Calculated properties

DFT-PBE predicts that a sheet of IrRh3As4I4 (remark: doubtful) has a density of states within about 0.4 eV of the Fermi energy of 0.598 states/eV per atom.
DFT-PBEsol gives neutral Vac<sub>As</sub> in Be<sub>2</sub>SiGeAs<sub>4</sub> (space group #82) (32-atom cell) (remark: doubtful: the moment doesn't fit the electron count, so bands are partly filled on this k-mesh) a M<sub>tot</sub> per cell of 0.792 Bohr magnetons and a largest atomic spin magnetic moment of 0.112 Bohr magnetons.
DFT-r2SCAN predicts that neutral Vac<sub>Al</sub> in cubic caesium hexafluoroaluminate (40-atom cell) has an average displacement of first-nearest-neighbor atoms away from the defect site of 0.400 angstrom and a maximum host-atom displacement of 0.400 angstrom.
DFT-PBE predicts that a potassium aluminium tetrafluoride(1 0 0) slab (space group #119) (11.0 Å film) has an ionization energy of 8.8 eV.
DFT-r2SCAN gives HfSO<sub>5</sub> (space group #62) (remark: doubtful: it includes the strain energy of another functional's geometry) a formation energy from the elements of -2.5 eV/atom.
DFT (LDA) gives a slab model of the (110) surface of RuFe (about 8 Å thick, with Rh for the outermost Ru) a density of states within about 0.2 eV of the Fermi energy of 1.490 states/eV per atom, a degree of spin polarisation around E<sub>F</sub> of -10.14 % and a largest atomic spin magnetic moment of 2.923 Bohr magnetons.
PBE+D3(BJ) predicts that a nanosheet of NbWMo<sub>2</sub>S<sub>8</sub> (space group #8) (2 layers) has an energy of cleavage of 0.6 J/m^2.
Experimentally, CuGaSe2 (I-42d) has an electron affinity of 4 eV. DFT-PBEsol gives a chalcopyrite CGSe(1 1 0) slab (space group #122) (17.7 Å film) a CBM depth below vacuum of 4.3 eV.